Calculated properties

According to HSE06-D3(BJ)//r²SCAN+rVV10, the reaction O-H* + Hf(NO3)4 → O-Hf(NO3)3* + HNO3 at a full inhibitor layer of (dimethylamino)trimethylsilane (bound by SiMe3(NMe2) + H* → SiC3H9* + C2H7N; 2.5 per nm²), less one molecule per cell, on amorphous HfO2 with 6.7 OH per nm² (1.19 nm² cell) (remark: not checked against measurements; one patch of a glass that a learned potential made) has a reaction energy from the separated reactants to the separated products of -1.41 eV.
According to rev-vdW-DF2//r²SCAN+rVV10, the reaction O-H* + Ru(tmm)(CO)3 → O-Ru(CO)3(tmm·H)* (Ru(tmm)(CO)3 = tricarbonyl(trimethylenemethane)ruthenium) at a full inhibitor layer of bis(dimethylamino)dimethylsilane (bound by SiMe2(NMe2)2 + H* → SiC4H12N* + C2H7N; 2.0 per nm²) on native oxide of molybdenum, modeled as amorphous MoO3 with 4.1 OH per nm² (1.46 nm² cell) (remark: not checked against measurements; one patch of a glass that a learned potential made) has a ΔE_rxn (separated reactants → adsorbed products) of 0.13 eV.
According to HSE06-D3(BJ)//r²SCAN+rVV10, the reaction O-H* + CCTBA → O-Co2(CO)6(C6H10·H)* (CCTBA = dicobalt hexacarbonyl tert-butylacetylene) on methyl-functionalized amorphous SiO2 (model of SiOCH) with 2.8 Si-CH3/nm² and 1.4 OH/nm² (1.45 nm² cell) (remark: not checked against measurements; one patch of a glass that a learned potential made; the slab may have a lower form) has a ΔE_rxn (separated reactants → adsorbed products) of 0.08 eV.
At the rev-vdW-DF2//r²SCAN+rVV10 level, the reaction Ru(tmm)(CO)3 → Ru(tmm)(CO)2* + CO (Ru(tmm)(CO)3 = tricarbonyl(trimethylenemethane)ruthenium) at a full inhibitor layer of pinacolborane (bound by HBpin + H* → BC6H12O2* + H2; 1.7 per nm²) on a-Si3N4 with 4.3 NH2/nm² and 4.3 NH/nm² (1.16 nm² cell) (remark: not checked against measurements; a spectator ligand has slipped on or left its metal; its edge-sharing tetrahedra may be unusually reactive; one patch of a glass that a learned potential made; the slab has a lower form) shows a ΔE_rxn (separated reactants → adsorbed products) of 1.84 eV and a reaction energy from the separated reactants to the separated products of 2.04 eV.
According to rev-vdW-DF2//r²SCAN+rVV10, the reaction [C4H10O3Si]H* + HfCp(NMe2)3 → [C4H10O3Si]Hf(C5H5)(NMe2)2* + HNMe2 (HfCp(NMe2)3 = (cyclopentadienyl)tris(dimethylamido)hafnium) at a full inhibitor layer of butyltrihydroxysilane (bound by Si(nBu)(OH)3 → SiC4H11O3* + ½ H2; 5.4 per nm²), less one molecule per cell, on bare W(110) surface (1.48 nm² cell) (remark: not checked against measurements; a product has no bond to the surface, and might desorb; the reference layer relaxed to a lower form) has a ΔE_rxn (separated reactants → adsorbed products) of 0.48 eV.
According to HSE06-D3(BJ)//r²SCAN+rVV10, the reaction Ru(PhEt)(Et-chd) → Ru(PhEt)* + Et-chd (with further changes of bonds; Ru(PhEt)(Et-chd) = (1-ethyl-1,4-cyclohexadiene)(ethylbenzene)ruthenium) on OH-terminated 4H-SiC(0001) (one OH per surface Si atom) (0.98 nm² cell) (remark: not checked against measurements; on the hexagonally stacked one of this polytype's two terraces) has a ΔE_r for non-interacting reactants going to non-interacting products, with the surface annealed of 1.53 eV.
According to r²SCAN+rVV10, the reaction N-H* + Hf(MeCp)2Me(OMe) → N-Hf(MeCp)2Me* + MeOH (Hf(MeCp)2Me(OMe) = methoxo(methyl)bis(methylcyclopentadienyl)hafnium) on NH2/H-terminated Si(100)-(2×1) (one of each per dimer, all NH2 on the same side of the dimer row) (1.18 nm² cell) (remark: not checked against measurements) has a ΔE_rxn (separated reactants → adsorbed products) of -0.06 eV, a reaction energy from the separated reactants to the separated products of 0.41 eV, a ΔE_r for non-interacting reactants going to non-interacting products, with the surface annealed of 0.16 eV and an E_des of the gaseous product of 0.47 eV.
According to rev-vdW-DF2//r²SCAN+rVV10, the reaction Hf(NMe2)4 → Hf(NMe2)3* + NMe2* (Hf(NMe2)4 = tetrakis(dimethylamido)hafnium) at a full inhibitor layer of 1,3-diisopropylimidazol-2-ylidene (bound by IiPr → IiPr*; 1.3 per nm²) on bare Cu(111) surface (1.48 nm² cell) (remark: not checked against measurements; the inhibitors move aside, over an unknown barrier) has a ΔE_rxn (separated reactants → adsorbed products) of 1.27 eV.
According to optB88-vdW//r²SCAN+rVV10, the reaction Co(CO)3(NO) → Co(CO)2(NO)* + CO* on bare TiN(100) slab (1.16 nm² cell) (remark: not checked against measurements; a structure isn't fully relaxed) has an energy of the adsorbed products relative to the separated reactants, with surface annealing of -2.07 eV.
At the r²SCAN+rVV10 level, the reaction [C7H5O2]* + MoCl5 → Cl* + [C7H5O2]MoCl4* at a full inhibitor layer of benzoic acid (bound by PhCOOH → C7H5O2* + ½ H2; 2.0 per nm²) on bare Mo(110) surface (1.54 nm² cell) (remark: not checked against measurements) shows a ΔE_rxn (separated reactants → adsorbed products) of -2.03 eV.
At the HSE06-D3(BJ)//r²SCAN+rVV10 level, the reaction Mo(cht)(CO)3 → Mo(cht)(CO)2* + CO (Mo(cht)(CO)3 = tricarbonyl(cycloheptatriene)molybdenum) on (0001) surface of wurtzite CoO bearing 5.7 bridging OH groups per square nanometre, representing cobalt native oxide (1.40 nm² cell) (remark: not checked against measurements) shows a ΔE_rxn (separated reactants → adsorbed products) of 0.63 eV, a reaction energy from the separated reactants to the separated products of 1.17 eV, a ΔE_r for non-interacting reactants going to non-interacting products, with the surface annealed of 0.22 eV and an E_des of the gaseous product of 0.54 eV.
At the rev-vdW-DF2//r²SCAN+rVV10 level, the reaction C4H12NSi* → CH3* + C3H9NSi* at a full inhibitor layer of bis(dimethylamino)dimethylsilane (bound by SiMe2(NMe2)2 → SiC4H12N* + C2H6N*; 1.3 per nm²) on bare C54-TiSi2(001) (1.57 nm² cell) (remark: r2SCAN+rVV10 missed its lab check on layers' densities and losses; the products may lie far above their lowest places; the slab has a lower form) shows an energy change of reaction, with the products still adsorbed of 0.50 eV.
According to rev-vdW-DF2//r²SCAN+rVV10, the reaction Hf(NMe2)4 → C8H23HfN4* + H* (by C-H scission; Hf(NMe2)4 = tetrakis(dimethylamido)hafnium) at a full inhibitor layer of butyl(dimethylamino)dimethylsilane (bound by SiMe2(nBu)(NMe2) → SiC8H20N* + ½ H2; 1.9 per nm²), less one molecule per cell, on bare Ru(0001) surface (1.57 nm² cell) (remark: not checked against measurements; no path to this product was searched; the inhibitors move aside, over an unknown barrier) has a ΔE_rxn (separated reactants → adsorbed products) of -2.22 eV.
According to optB88-vdW//r²SCAN+rVV10, the reaction Ru(cymene)(chd·H)* + H2 → RuH(cymene)(chd·H)* + H* (with that H on an atom that held the fragment) on hydroxylated monoclinic ZrO2(-111), with 4.5 bridging OH per nm², carrying the product of O-H* + Ru(cymene)(chd) → O-Ru(cymene)(chd·H)* (1.33 nm² cell) (remark: not checked against measurements) has a ΔE_rxn (separated reactants → adsorbed products) of 0.06 eV.
At the r²SCAN+rVV10 level, the reaction Ge-H* + MoCl5 → Ge-MoCl4* + HCl on hydrogen-passivated Si0.5Ge0.5(100)-(2×1) surface with a single H on every dimer atom (1.22 nm² cell) (remark: not checked against measurements; one random arrangement of the alloy) shows a ΔE_rxn (separated reactants → adsorbed products) of -0.68 eV, a reaction energy from the separated reactants to the separated products of -0.52 eV and an E_des of the gaseous product of 0.16 eV.